Relaxed structures from a DFT study of Si on P's site at the P core of the 90° Shockley partial in GaP (F-43m)

They can include metastable forms and reference structures, such as a clean host or a free molecule. Learned potentials proposed many of the starting structures, and made any amorphous part.

The defect in the dipole's cell (Ga288P287Si, charge -1), relaxed in r2SCAN:
576
Lattice="18.8726 -18.9398 0.0166 21.1277 18.9398 -0.0294 0 0 15.4207" pbc="T T T"
Ga 21.845 -15.377 0.012
P 21.749 -13.013 0.007
Ga 17.303 -12.219 0.011
P 10.558 -9.854 0.021
P 17.279 -9.852 0.007
Ga 19.509 -9.068 0.006
P 19.548 -6.704 0.005
P 26.161 -6.717 0.001
Ga 28.378 -5.96 0.02
Ga 8.265 -5.873 0.015
Ga 21.776 -5.912 0.003
P 34.833 -3.656 -0.005
P 28.444 -3.595 0.015
P 8.174 -3.512 0.013
P 21.902 -3.547 0
Ga 3.653 -2.751 0.013
Ga 17.5 -2.754 0
P 17.837 -0.406 0
Ga 1.046 0.401 0.015
Ga 7.59 0.392 0.048
P 34.094 2.722 -0.004
P 20.335 2.76 -0.005
P 13.813 2.885 -0.009
Ga 16.004 3.605 -0.001
Ga 22.576 3.562 -0.008
Ga 36.305 3.563 -0.005
P 16.075 5.947 0.006
P 22.686 5.923 -0.003
P 29.42 5.878 0.048
Ga 18.28 6.719 -0.002
Ga 24.929 6.703 0
Ga 31.671 6.686 -0.01
P 11.669 9.046 -0.01
P 18.298 9.072 0.003
P 24.958 9.072 -0.002
Ga 13.878 9.808 0.027
Ga 20.507 9.867 -0.006
Ga 27.194 9.869 0.008
P 20.464 12.228 -0.009
P 27.164 12.239 -0.007
Ga 16.049 12.94 -0.004
Ga 22.678 13.022 -0.012
P 22.564 15.383 -0.022
Ga 18.119 16.152 -0.02
P 3.294 -0.398 0.067
Ga 29.42 3.476 0.077
P 13.852 12.153 0.069
Ga 30.667 -2.898 0.233
Ga 13.389 0.586 0.232
P 31.272 -0.62 0.76
Ga 11.164 0.583 1.292
P 33.335 -0.612 1.648
P 11.773 -3.425 1.788
P 10.553 2.828 1.823
P 16.331 -16.168 1.938
Ga 18.544 -15.369 1.942
P 18.429 -13.01 1.936
P 25.041 -12.981 1.913
Ga 13.908 -12.255 1.935
Ga 20.646 -12.223 1.934
P 13.909 -9.865 1.932
P 20.615 -9.861 1.931
P 27.219 -9.862 1.915
Ga 16.153 -9.068 1.936
Ga 22.828 -9.067 1.93
Ga 29.44 -9.142 1.928
P 29.433 -6.809 1.935
P 16.197 -6.695 1.94
P 22.86 -6.709 1.929
P 9.45 -6.625 1.939
Ga 18.444 -5.913 1.934
Ga 25.077 -5.934 1.926
Ga 11.71 -5.811 1.873
P 25.173 -3.572 1.92
P 4.822 -3.525 1.948
P 18.574 -3.548 1.938
Ga 33.754 -2.93 1.937
Ga 27.387 -2.815 1.934
Ga 14.125 -2.696 1.903
Ga 20.823 -2.747 1.924
P 27.716 -0.458 1.864
P 21.149 -0.394 1.906
Ga 23.414 0.408 1.854
Ga 37.749 0.412 1.893
P 4.071 2.765 1.921
P 17.042 2.758 1.926
P 23.687 2.762 1.915
Ga 32.83 3.424 1.918
Ga 25.967 3.523 1.917
Ga 6.241 3.611 1.889
Ga 19.256 3.555 1.926
Ga 12.716 3.667 1.897
P 32.79 5.835 1.914
P 19.362 5.916 1.926
P 26.054 5.901 1.926
P 12.764 5.995 1.924
Ga 8.368 6.739 1.873
Ga 14.98 6.713 1.933
Ga 21.582 6.716 1.925
P 21.614 9.08 1.925
P 28.331 9.082 1.944
Ga 17.189 9.841 1.933
Ga 23.841 9.874 1.924
P 17.149 12.194 1.933
P 23.81 12.242 1.919
Ga 19.345 13.002 1.92
Ga 26.04 13.05 1.923
P 19.231 15.361 1.908
Ga 21.423 16.171 1.904
P 21.102 18.531 1.906
Ga 9.44 -9.023 1.95
Ga 31.632 -6.065 2.044
Ga 7.056 -2.681 1.979
P 14.639 -0.382 1.977
Ga 4.445 0.409 1.978
Ga 16.836 0.395 1.951
Ga 28.311 6.691 1.964
P 14.986 9.055 1.95
P 6.731 -0.326 2.099
P 30.48 2.662 2.08
P 31.593 -3.733 2.179
Ga 29.875 0.37 2.371
P 11.316 -0.348 3.521
Ga 26.609 0.389 3.742
Ga 34.292 0.384 3.714
Ga 26.118 -9.112 3.847
P 12.814 -6.631 3.833
P 28.332 -3.768 3.85
P 21.897 -3.554 3.849
Ga 24.123 -2.763 3.844
Ga 10.756 -2.641 3.768
P 24.399 -0.406 3.818
P 36.592 -0.414 3.762
Ga 1.068 0.405 3.841
P 34.048 2.735 3.832
P 13.742 2.763 3.813
P 7.282 2.889 3.837
Ga 15.95 3.542 3.848
Ga 36.295 3.549 3.824
Ga 22.583 3.559 3.844
Ga 9.479 3.655 3.768
P 22.695 5.926 3.848
P 9.467 5.995 3.794
Ga 11.672 6.742 3.849
Ga 24.938 6.716 3.848
P 24.976 9.093 3.849
P 20.456 12.216 3.848
P 27.217 12.3 3.848
Ga 22.669 13.013 3.844
P 22.549 15.373 3.834
Ga 18.122 16.17 3.827
P 19.652 -16.173 3.867
Ga 21.856 -15.376 3.869
P 15.066 -13.025 3.86
P 21.746 -13.019 3.862
Ga 17.299 -12.23 3.861
Ga 23.95 -12.228 3.855
P 10.558 -9.865 3.872
P 17.278 -9.864 3.859
P 23.91 -9.875 3.856
Ga 19.508 -9.076 3.858
Ga 12.792 -9.026 3.852
P 26.119 -6.772 3.854
P 19.55 -6.712 3.857
Ga 28.34 -6.088 3.861
Ga 15.081 -5.873 3.865
Ga 21.775 -5.915 3.854
Ga 8.337 -5.767 3.872
P 34.841 -3.627 3.882
P 15.181 -3.502 3.873
P 8.357 -3.353 3.874
Ga 3.631 -2.761 3.864
Ga 17.473 -2.739 3.863
P 3.296 -0.402 3.862
P 17.831 -0.392 3.913
Ga 13.528 0.385 3.886
Ga 20.086 0.403 3.864
P 27.073 2.72 3.869
P 20.343 2.761 3.851
P 16.046 5.902 3.859
P 29.423 5.861 3.918
Ga 18.258 6.692 3.853
Ga 31.677 6.673 3.85
P 18.286 9.05 3.856
P 11.666 9.076 3.856
Ga 13.887 9.797 3.887
Ga 20.495 9.855 3.852
Ga 27.216 9.912 3.86
P 13.871 12.131 3.93
Ga 16.05 12.957 3.868
Ga 29.409 3.467 3.991
Ga 30.448 -2.922 4.103
Ga 7.726 0.581 4.098
P 29.88 -0.615 4.646
Ga 9.946 0.576 5.162
P 27.805 -0.604 5.512
P 33.42 -0.467 5.694
Ga 37.723 0.401 5.701
P 10.521 2.822 5.679
Ga 12.723 3.573 5.748
Ga 8.373 6.732 5.738
P 21.114 18.542 5.734
P 16.3 -16.176 5.785
Ga 18.526 -15.381 5.79
P 18.418 -13.018 5.791
P 25.041 -12.98 5.795
Ga 13.944 -12.217 5.789
Ga 20.639 -12.231 5.79
P 20.606 -9.869 5.788
P 27.222 -9.862 5.775
P 13.924 -9.842 5.778
Ga 16.166 -9.061 5.785
Ga 22.82 -9.077 5.781
Ga 29.436 -9.121 5.802
Ga 9.44 -9.03 5.8
P 29.431 -6.783 5.81
P 16.208 -6.695 5.78
P 22.847 -6.721 5.783
P 9.449 -6.633 5.797
Ga 25.064 -5.961 5.782
Ga 18.452 -5.914 5.783
Ga 11.707 -5.817 5.78
P 18.584 -3.553 5.779
P 25.137 -3.608 5.781
P 4.798 -3.549 5.785
P 11.76 -3.425 5.777
Ga 27.347 -2.912 5.761
Ga 20.83 -2.752 5.779
Ga 33.73 -2.831 5.791
Ga 7.018 -2.695 5.783
Ga 14.083 -2.677 5.822
P 21.159 -0.4 5.785
Ga 4.29 0.4 5.821
Ga 16.683 0.401 5.832
Ga 23.39 0.418 5.764
P 4.068 2.768 5.783
P 17.019 2.755 5.782
P 23.678 2.77 5.777
Ga 19.244 3.545 5.774
Ga 32.921 3.538 5.802
Ga 6.246 3.612 5.787
Ga 25.946 3.551 5.771
P 12.753 5.929 5.763
P 19.356 5.909 5.78
P 26.044 5.919 5.783
P 32.84 5.908 5.78
Ga 14.964 6.688 5.789
Ga 21.579 6.707 5.775
Ga 28.3 6.702 5.819
P 14.981 9.036 5.81
P 21.61 9.071 5.777
P 28.328 9.087 5.792
Ga 17.187 9.825 5.784
Ga 23.837 9.864 5.776
P 17.155 12.177 5.785
P 23.802 12.229 5.77
Ga 19.345 13.007 5.774
Ga 26.027 13.034 5.769
P 19.231 15.37 5.76
Ga 21.425 16.178 5.76
Ga 31.638 -6.047 5.866
P 6.479 -0.38 5.856
P 14.387 -0.326 5.941
P 30.686 2.702 5.929
P 31.605 -3.707 5.951
Ga 31.281 0.406 6.236
P 9.793 -0.372 7.37
Ga 10.401 -2.665 7.616
P 24.548 -0.405 7.631
Ga 26.856 0.391 7.585
Ga 34.529 0.374 7.577
Ga 9.495 3.626 7.623
P 19.643 -16.174 7.718
Ga 21.847 -15.377 7.721
P 15.07 -13.013 7.722
P 21.749 -13.013 7.717
Ga 17.302 -12.222 7.721
Ga 23.946 -12.189 7.71
P 10.557 -9.858 7.731
P 17.276 -9.855 7.718
P 23.922 -9.839 7.71
Ga 12.8 -9.051 7.71
Ga 19.507 -9.07 7.716
Ga 26.139 -9.072 7.702
P 12.841 -6.671 7.688
P 19.546 -6.705 7.716
P 26.161 -6.718 7.711
Ga 28.378 -5.962 7.731
Ga 8.264 -5.873 7.726
Ga 15.101 -5.9 7.71
Ga 21.775 -5.914 7.713
P 28.441 -3.596 7.727
P 34.83 -3.648 7.706
P 8.174 -3.512 7.723
P 15.229 -3.539 7.705
P 21.9 -3.549 7.71
Ga 3.653 -2.75 7.724
Ga 17.499 -2.756 7.71
Ga 24.131 -2.752 7.703
P 17.836 -0.407 7.71
P 36.735 -0.421 7.661
Ga 1.047 0.401 7.726
Ga 20.067 0.403 7.693
P 27.108 2.738 7.674
P 34.077 2.716 7.717
P 7.334 2.776 7.694
P 20.33 2.759 7.703
P 13.812 2.885 7.702
Ga 16.003 3.604 7.711
Ga 22.569 3.563 7.7
Ga 36.303 3.562 7.699
P 16.074 5.946 7.717
P 22.683 5.924 7.706
P 29.428 5.867 7.743
P 9.463 5.967 7.659
Ga 11.674 6.708 7.688
Ga 18.28 6.719 7.709
Ga 24.925 6.706 7.712
Ga 31.676 6.684 7.714
P 11.669 9.047 7.7
P 18.298 9.071 7.714
P 24.955 9.075 7.708
Ga 13.878 9.808 7.737
Ga 20.506 9.868 7.706
Ga 27.192 9.873 7.719
P 20.464 12.229 7.702
P 27.163 12.242 7.703
Ga 16.048 12.944 7.706
Ga 22.678 13.023 7.699
P 22.565 15.383 7.689
Ga 18.12 16.151 7.691
P 3.294 -0.397 7.778
Ga 7.591 0.392 7.758
Ga 29.42 3.473 7.797
P 13.852 12.153 7.78
Ga 30.662 -2.893 7.937
Ga 13.389 0.585 7.942
P 31.26 -0.601 8.464
Ga 11.164 0.583 9.002
P 33.325 -0.598 9.36
P 11.773 -3.425 9.497
P 10.553 2.828 9.534
P 16.331 -16.167 9.642
Ga 18.544 -15.369 9.646
P 18.429 -13.01 9.646
P 25.041 -12.982 9.623
Ga 20.646 -12.223 9.644
P 13.909 -9.865 9.644
P 20.614 -9.862 9.641
P 27.218 -9.862 9.625
Ga 16.153 -9.068 9.648
Ga 22.828 -9.068 9.64
Ga 29.44 -9.143 9.638
P 29.432 -6.81 9.646
P 22.859 -6.71 9.639
P 9.45 -6.626 9.648
Ga 18.444 -5.913 9.645
Ga 25.076 -5.936 9.636
Ga 11.711 -5.811 9.583
P 25.17 -3.574 9.631
P 18.574 -3.548 9.648
Ga 33.747 -2.921 9.647
Ga 27.385 -2.819 9.649
Ga 14.125 -2.696 9.613
Ga 20.822 -2.747 9.635
P 27.712 -0.461 9.576
P 21.147 -0.395 9.616
Ga 23.412 0.408 9.567
Ga 37.748 0.413 9.606
P 4.071 2.765 9.631
P 17.042 2.758 9.637
P 23.685 2.762 9.613
Ga 25.965 3.524 9.626
Ga 6.241 3.611 9.599
Ga 19.255 3.555 9.637
Ga 12.715 3.668 9.608
P 32.791 5.836 9.634
P 19.362 5.916 9.637
P 26.055 5.901 9.63
P 12.764 5.995 9.635
Ga 8.368 6.739 9.583
Ga 14.98 6.713 9.644
Ga 21.582 6.715 9.636
P 21.614 9.08 9.635
P 28.332 9.077 9.643
Ga 17.189 9.842 9.642
Ga 23.841 9.874 9.636
P 17.149 12.194 9.642
P 23.811 12.242 9.63
Ga 19.345 13.003 9.631
Ga 26.04 13.049 9.634
P 19.231 15.362 9.619
Ga 21.423 16.171 9.615
P 21.102 18.531 9.616
Ga 13.908 -12.255 9.653
Ga 9.44 -9.023 9.663
P 16.197 -6.695 9.65
P 4.822 -3.525 9.659
Ga 7.056 -2.681 9.689
P 14.639 -0.382 9.687
Ga 4.445 0.408 9.689
Ga 16.836 0.395 9.662
Ga 32.826 3.425 9.653
Ga 28.314 6.685 9.678
P 14.986 9.056 9.661
Ga 31.628 -6.06 9.75
P 6.732 -0.326 9.809
P 30.475 2.666 9.765
P 31.587 -3.726 9.883
Ga 29.865 0.373 10.099
P 11.316 -0.348 11.231
Ga 34.292 0.395 11.447
P 12.815 -6.627 11.543
Ga 10.756 -2.641 11.478
P 24.399 -0.407 11.529
P 36.591 -0.414 11.473
Ga 26.606 0.397 11.452
P 13.743 2.763 11.524
P 7.281 2.888 11.548
Ga 36.299 3.551 11.529
Ga 9.479 3.655 11.479
P 9.467 5.994 11.505
P 22.549 15.372 11.544
Ga 18.119 16.172 11.538
P 19.649 -16.173 11.575
Ga 21.854 -15.377 11.578
P 15.07 -13.02 11.574
P 21.744 -13.02 11.572
Ga 17.3 -12.227 11.571
Ga 23.948 -12.23 11.565
P 10.559 -9.862 11.582
P 17.28 -9.861 11.57
P 23.907 -9.878 11.566
Ga 19.509 -9.074 11.568
Ga 26.115 -9.116 11.558
Ga 12.791 -9.022 11.564
P 26.115 -6.777 11.564
P 19.551 -6.711 11.567
Ga 28.334 -6.095 11.572
Ga 15.082 -5.87 11.575
Ga 21.775 -5.915 11.565
Ga 8.338 -5.767 11.582
P 28.325 -3.78 11.56
P 21.897 -3.554 11.56
P 34.84 -3.627 11.588
P 15.182 -3.5 11.583
P 8.357 -3.354 11.584
Ga 3.631 -2.761 11.575
Ga 24.123 -2.763 11.556
Ga 17.474 -2.738 11.574
P 3.295 -0.403 11.572
P 17.832 -0.391 11.623
Ga 1.067 0.405 11.551
Ga 13.528 0.385 11.596
Ga 20.087 0.403 11.575
P 27.059 2.724 11.56
P 34.066 2.745 11.551
P 20.347 2.761 11.56
Ga 15.951 3.542 11.559
Ga 22.589 3.557 11.552
P 16.046 5.903 11.569
P 22.698 5.925 11.557
P 29.418 5.86 11.613
Ga 11.672 6.742 11.56
Ga 18.258 6.691 11.564
Ga 24.942 6.713 11.56
Ga 31.672 6.674 11.574
P 18.286 9.05 11.566
P 11.665 9.077 11.567
P 24.978 9.091 11.558
Ga 13.886 9.801 11.596
Ga 20.496 9.855 11.563
Ga 27.22 9.905 11.568
P 13.868 12.135 11.638
P 20.456 12.216 11.558
P 27.219 12.296 11.557
Ga 16.048 12.958 11.575
Ga 22.669 13.012 11.555
Ga 29.405 3.453 11.719
Ga 30.439 -2.927 11.807
Ga 7.726 0.581 11.808
P 29.899 -0.635 12.349
Ga 9.946 0.576 12.872
P 27.818 -0.601 13.212
P 33.418 -0.488 13.41
Ga 37.723 0.404 13.412
P 10.521 2.822 13.389
Ga 8.372 6.731 13.448
P 21.113 18.542 13.444
P 16.301 -16.174 13.495
Ga 18.524 -15.38 13.501
P 18.419 -13.018 13.502
P 25.039 -12.981 13.506
Ga 13.948 -12.196 13.5
Ga 20.638 -12.231 13.5
P 20.607 -9.868 13.499
P 27.221 -9.864 13.486
P 13.934 -9.824 13.488
Ga 16.172 -9.05 13.496
Ga 22.82 -9.077 13.492
Ga 29.435 -9.121 13.513
Ga 9.44 -9.028 13.51
P 29.43 -6.785 13.521
P 16.213 -6.687 13.49
P 22.848 -6.721 13.494
P 9.449 -6.631 13.508
Ga 25.065 -5.959 13.493
Ga 18.456 -5.909 13.494
Ga 11.707 -5.815 13.49
P 4.798 -3.551 13.495
P 25.14 -3.606 13.492
P 18.586 -3.55 13.49
P 11.76 -3.423 13.488
Ga 27.35 -2.905 13.469
Ga 20.832 -2.75 13.49
Ga 33.735 -2.835 13.501
Ga 7.018 -2.695 13.493
Ga 14.084 -2.676 13.533
P 21.161 -0.399 13.495
Ga 4.289 0.399 13.531
Ga 16.684 0.402 13.543
Ga 23.392 0.419 13.476
P 4.065 2.768 13.493
P 17.023 2.756 13.492
P 23.68 2.77 13.487
Ga 19.25 3.544 13.485
Ga 25.952 3.546 13.481
Ga 32.892 3.548 13.509
Ga 6.244 3.611 13.497
Ga 12.723 3.573 13.458
P 12.752 5.929 13.473
P 19.358 5.909 13.49
P 26.049 5.917 13.493
P 32.863 5.928 13.49
Ga 14.963 6.69 13.499
Ga 21.582 6.705 13.485
Ga 28.309 6.696 13.527
P 14.98 9.038 13.519
P 21.612 9.07 13.488
P 28.33 9.084 13.502
Ga 17.186 9.826 13.494
Ga 23.84 9.861 13.486
P 17.154 12.177 13.493
P 23.803 12.227 13.48
Ga 19.344 13.007 13.483
Ga 26.029 13.03 13.478
P 19.23 15.37 13.469
Ga 21.424 16.179 13.47
Ga 31.636 -6.043 13.577
P 6.478 -0.381 13.566
Si 30.67 2.709 13.636
P 31.604 -3.707 13.659
P 14.389 -0.325 13.652
Ga 31.293 0.428 13.951
P 9.793 -0.372 15.081
Ga 10.401 -2.665 15.326
P 24.555 -0.403 15.341
Ga 26.866 0.403 15.288
Ga 34.527 0.379 15.281
Ga 9.494 3.625 15.333
P 19.641 -16.174 15.431
P 15.074 -13.01 15.429
Ga 23.945 -12.189 15.421
P 23.922 -9.839 15.421
Ga 26.138 -9.072 15.412
Ga 12.8 -9.046 15.419
P 12.842 -6.667 15.398
Ga 15.102 -5.897 15.421
P 15.23 -3.537 15.416
Ga 24.133 -2.748 15.413
P 36.734 -0.421 15.372
Ga 20.069 0.404 15.404
P 27.097 2.748 15.4
P 7.333 2.776 15.403
P 9.463 5.967 15.37
Ga 11.674 6.708 15.399
